First-principles data

ZrRhGe (space group Pnma) by r2SCAN, from the Fermi surface => average Drude plasma frequency 2.94 eV